Simulation summary

ZrK4O4 (P-1, no. 2)
functional: DD-r²SCANH with spin-orbit coupling
smallest vertical gap relative to the band gap Eg, both from DD-r2SCANH: 0.07 eV

Ga4CaO7 (C2/c, no. 15)
functional: DD-r²SCANH with spin-orbit coupling
smallest vertical gap relative to the band gap Eg, both from DD-r2SCANH: 0.00 eV

rubidium aluminate (Fd-3m, no. 227)
functional: DD-r²SCANH with spin-orbit coupling
smallest vertical gap relative to the band gap Eg, both from DD-r2SCANH: 0.00 eV

WTaCsO6 (Imma, no. 74)
functional: DD-r²SCANH with spin-orbit coupling
smallest vertical gap relative to the band gap Eg, both from DD-r2SCANH: 0.15 eV

KCuZrS3 (Cmcm)
functional: DD-r²SCANH with spin-orbit coupling
smallest vertical gap relative to the band gap Eg, both from DD-r2SCANH: 0.02 eV

AlGa2InO6 (C2/c, no. 15)
functional: DD-r²SCANH with spin-orbit coupling
smallest vertical gap relative to the band gap Eg, both from DD-r2SCANH: 0.04 eV

ZnHgCa2Se4 (I-42m, no. 121)
functional: DD-r²SCANH with spin-orbit coupling
smallest vertical gap relative to the band gap Eg, both from DD-r2SCANH: 0.10 eV

LaCuOSe (P4/nmm)
functional: DD-r²SCANH with spin-orbit coupling
smallest vertical gap relative to the band gap Eg, both from DD-r2SCANH: 0.00 eV

TaBi3O7 (C2221, no. 20)
functional: DD-r²SCANH with spin-orbit coupling
smallest vertical gap relative to the band gap Eg, both from DD-r2SCANH: 0.08 eV

Mg4TeSe3 (P-43m)
functional: DD-r²SCANH with spin-orbit coupling
smallest vertical gap relative to the band gap Eg, both from DD-r2SCANH: 0.00 eV

cubic aluminum phosphide
functional: DD-r²SCANH
smallest vertical gap relative to the band gap Eg, both from DD-r2SCANH: 2.05 eV

Cu2CdO4 (I41/a)
functional: DD-r²SCANH with spin-orbit coupling
smallest vertical gap relative to the band gap Eg, both from DD-r2SCANH: 0.00 eV

Na2TeO4 (Pbcn)
functional: DD-r²SCANH with spin-orbit coupling
smallest vertical gap relative to the band gap Eg, both from DD-r2SCANH: 0.00 eV

Cs2TiGe3O9 (P63/m)
functional: DD-r²SCANH with spin-orbit coupling
smallest vertical gap relative to the band gap Eg, both from DD-r2SCANH: 0.07 eV

TiCa6O8 (Fm-3m, no. 225)
functional: DD-r²SCANH
smallest vertical gap relative to the band gap Eg, both from DD-r2SCANH: 0.00 eV

scheelite-type calcium tungstate
functional: DD-r²SCANH with spin-orbit coupling
smallest vertical gap relative to the band gap Eg, both from DD-r2SCANH: 0.00 eV